We ran r2SCAN+rVV10 on Cs₃NdCl₆ (No. 57) and found that its Cs 5p PDOS per atom integrated over occupied states is 6.0, its occupied Cs 5p band center relative to the valence band maximum is -5.88 eV, its Nd 5d PDOS per atom integrated over occupied states is 1.6, its Cl 3p PDOS per atom integrated over occupied states is 5.6 and its occupied Cl 3p band center relative to the valence band maximum is -0.86 eV. We ran DFT-r2SCAN on MnFeCuGe₂ (No. 51) and found that its Mn 3d PDOS per atom integrated over occupied states is 5.8, its EF-referenced center of mass of the occupied Mn 3d partial DOS is -2.60 eV, its Fe 3d PDOS per atom integrated over occupied states is 6.9, its EF-referenced center of mass of the occupied Fe 3d partial DOS is -2.74 eV, its Cu 3d PDOS per atom integrated over occupied states is 9.7 and its EF-referenced center of mass of the occupied Cu 3d partial DOS is -3.37 eV. We ran DFT-r2SCAN on Nd5O4(TeO3)2Cl3 (C2/m) and found that its Cl 3p PDOS per atom integrated over occupied states is 5.6, its occupied Cl 3p band center relative to the valence band maximum is -1.60 eV, its O 2p PDOS per atom integrated over occupied states is 4.9 and its occupied O 2p band center relative to the valence band maximum is -1.97 eV. When Mn2CoRu (P4/mmm) is calculated with DFT-r2SCAN, the Mn 3d PDOS per atom integrated over occupied states is 5.7, the EF-referenced center of mass of the occupied Mn 3d partial DOS is -2.47 eV, the Co 3d PDOS per atom integrated over occupied states is 7.9, the EF-referenced center of mass of the occupied Co 3d partial DOS is -1.95 eV, the Ru 4d PDOS per atom integrated over occupied states is 7.4 and the EF-referenced center of mass of the occupied Ru 4d partial DOS is -2.85 eV. When hydrogen (H) (No. 194) is calculated with r2SCAN+rVV10, the H 1s PDOS per atom integrated over occupied states is 1.0 and the occupied H 1s band center relative to the valence band maximum is -0.43 eV. When LiPtIn2 (Fm-3m) is calculated with DFT-r2SCAN, the Pt 5d PDOS per atom integrated over occupied states is 9.1, the EF-referenced center of mass of the occupied Pt 5d partial DOS is -3.69 eV, the In 5s PDOS per atom integrated over occupied states is 1.1, the EF-referenced center of mass of the occupied In 5s partial DOS is -6.51 eV, the In 5p PDOS per atom integrated over occupied states is 2.3 and the EF-referenced center of mass of the occupied In 5p partial DOS is -3.74 eV. When PrMnSi₂ (No. 63) is calculated with DFT-r2SCAN, the Pr 5d PDOS per atom integrated over occupied states is 2.4, the EF-referenced center of mass of the occupied Pr 5d partial DOS is -2.62 eV, the Mn 3d PDOS per atom integrated over occupied states is 5.7, the EF-referenced center of mass of the occupied Mn 3d partial DOS is -2.73 eV, the Si 3p PDOS per atom integrated over occupied states is 3.0 and the EF-referenced center of mass of the occupied Si 3p partial DOS is -3.49 eV. When RbCrP2Se4S3 (C2) is calculated with r2SCAN+rVV10, the Rb 4p PDOS per atom integrated over occupied states is 6.0, the occupied Rb 4p band center relative to the valence band maximum is -10.51 eV, the Cr 3d PDOS per atom integrated over occupied states is 4.7, the occupied Cr 3d band center relative to the valence band maximum is -1.80 eV, the P 3p PDOS per atom integrated over occupied states is 2.9 and the Se 4p PDOS per atom integrated over occupied states is 4.5. We ran r2SCAN+U on V₂SiO₄ (No. 62) and found that its V 3d PDOS per atom integrated over occupied states is 3.5, its occupied V 3d band center relative to the valence band maximum is -1.22 eV, its Si 3p PDOS per atom integrated over occupied states is 0.9, its occupied Si 3p band center relative to the valence band maximum is -7.54 eV, its O 2p PDOS per atom integrated over occupied states is 5.1 and its occupied O 2p band center relative to the valence band maximum is -6.00 eV. When Ba2Ag4In3Sn (P-4m2) is calculated with DFT-r2SCAN, the Ba 5p PDOS per atom integrated over occupied states is 6.0, the EF-referenced center of mass of the occupied Ba 5p partial DOS is -13.83 eV, the Ag 4d PDOS per atom integrated over occupied states is 9.8, the EF-referenced center of mass of the occupied Ag 4d partial DOS is -5.01 eV, the In 5s PDOS per atom integrated over occupied states is 1.5 and the EF-referenced center of mass of the occupied In 5s partial DOS is -5.38 eV. We ran r2SCAN+rVV10 on AuAlSe₂ (No. 121) and found that its Au 5d PDOS per atom integrated over occupied states is 9.6, its occupied Au 5d band center relative to the valence band maximum is -3.15 eV, its Al 3p PDOS per atom integrated over occupied states is 1.7, its Se 4p PDOS per atom integrated over occupied states is 4.5 and its occupied Se 4p band center relative to the valence band maximum is -2.94 eV. When Sr2Ti2SbAsOF2 (I4mm) is calculated with DFT-r2SCAN, the F 2p PDOS per atom integrated over occupied states is 5.8 and the occupied F 2p band center relative to the valence band maximum is -6.42 eV.